According to r2SCAN+rVV10, BH3 adsorbed at the bare (110) facet of NiAl (coverage 1.08 per nm², intact) has a net atoms-in-molecules (Bader) charge on the adsorbate of -0.78 e and a change in surface work function due to the adsorbate of 0.01 eV.
At the r2SCAN+rVV10 level, MeOH adsorbed on 4H-SiC(0001), with one H on each top Si atom (coverage 1.02 per nm², intact) shows a net atoms-in-molecules (Bader) charge on the adsorbate of -0.02 e and an adsorption-induced vacuum level shift of 0.39 eV.
According to rev-vdW-DF2, BN(C(CH3)(NCH(CH3)2))(CH(CH3)2) on Co(0001) has a net QTAIM charge on the adsorbate of -0.06 e, a ΔΦ upon adsorption (1 adsorbate per 1.33 nm²) of -1.46 eV and a highest harmonic wavenumber of the adsorbate of 3134 cm-1.
At the rev-vdW-DF2 level, W(110) with adsorbed HCO shows a net QTAIM charge on the adsorbate of -1.27 e, a ΔΦ upon adsorption (1 adsorbate per 1.14 nm²) of -0.09 eV and a highest harmonic wavenumber of the adsorbate of 2967 cm-1.
At the rev-vdW-DF2 level, Ru(C2H4)F4 adsorbed on the Al-terminated RuAl(100) surface shows a net QTAIM charge on the adsorbate of -2.52 e, a ΔΦ upon adsorption (1 adsorbate per 1.07 nm²) of 0.68 eV and a highest harmonic wavenumber of the adsorbate of 3124 cm-1.
At the r2SCAN+rVV10 level, MeOH adsorbed on Si0.5Ge0.5(100)-(2×1), with one H on each dimer atom (coverage 0.82 per nm², intact) (remark: one random arrangement of the alloy) shows a net atoms-in-molecules (Bader) charge on the adsorbate of -0.03 e and an adsorption-induced vacuum level shift of -0.25 eV.
At the r2SCAN+rVV10 level, TiBr4 over Ru(0001) partly covered by a (2×2) O adlayer of one-quarter monolayer in hcp threefold hollows (coverage 0.99 per nm², intact) (remark: partly dissociated, with a bond stretched by over 18%; at best metastable, as a reacted form is lower in r2SCAN+rVV10; a bond of the surface opens) shows a net atoms-in-molecules (Bader) charge on the adsorbate of 0.02 e and a change in surface work function due to the adsorbate of 0.14 eV.
According to rev-vdW-DF2, CH2CH(C)O adsorbed on Mo(321) has a net QTAIM charge on the adsorbate of -1.90 e, a ΔΦ upon adsorption (1 adsorbate per 1.11 nm²) of -0.10 eV and a highest harmonic wavenumber of the adsorbate of 2999 cm-1.
At the r2SCAN+rVV10 level, Si(OEt)4 adsorbed on Si(100)-(2×1), with one NH2 and one H on each dimer, and every NH2 on the same side of the row (coverage 0.85 per nm², intact) shows a net atoms-in-molecules (Bader) charge on the adsorbate of -0.02 e and an adsorption-induced vacuum level shift of -0.32 eV.
At the r2SCAN+rVV10 level, BF3(ads) on TiN(111) with NH termination, one NH on every next nitrogen lattice site (coverage 1.08 per nm², intact) (remark: an idealized termination) shows a net atoms-in-molecules (Bader) charge on the adsorbate of -0.12 e and a change in surface work function due to the adsorbate of 1.89 eV.
At the rev-vdW-DF2 level, the SiF3–MoSi2(110) adsorption system (tetragonal substrate, molybdenum/silicon surface termination) shows a net QTAIM charge on the adsorbate of -0.40 e, a ΔΦ upon adsorption (1 adsorbate per 1.25 nm²) of 0.93 eV and a highest harmonic wavenumber of the adsorbate of 821 cm-1.
According to rev-vdW-DF2, Ir(111) with adsorbed SiHCl has a net QTAIM charge on the adsorbate of 0.82 e, a ΔΦ upon adsorption (1 adsorbate per 1.03 nm²) of -0.34 eV and a highest harmonic wavenumber of the adsorbate of 2134 cm-1.